Calculated properties

Compound & Space group & Case & Functional & Result & expt. \\
\hline
Ru$_{3}$NiSi$_{4}$ & #6 & (100) in-plane biaxial strain of -2.4% & DFT-PBEsol & unit cell dimension a 5.750 Å; unit-cell parameter b 2.882 Å; c 6.087 Å; density ρ 7.808 g/cc; nearest-neighbor distance averaged over all atoms 2.371 Å; shortest Ru–X distance (X in the first shell) 2.376 Å & - \\
ordered Ga$_{0.75}$Al$_{0.25}$N & #156 & - & GLLB-SC & calculated energy gap 3.78 eV & Ga0.75Al0.25N (alloy, amorphous): optical gap = 4.1 eV (film, from transmission cutoff near 300 nm, UV-visible transmission) \\
W$_{2}$MoSi$_{6}$ & #21 & - & DFT-PBE & unit cell dimension a 4.616 Å; unit-cell parameter b 8.004 Å; c 6.638 Å; density ρ 8.561 g/cc; nearest-neighbor distance averaged over all atoms 2.574 Å; shortest Mo–X distance (X in the first shell) 2.583 Å & - \\
GeBi$_{2}$SeTe$_{3}$ & - & 2D sheet & rSCAN & calculated E$_{g}$ (direct) 0.607 eV & - \\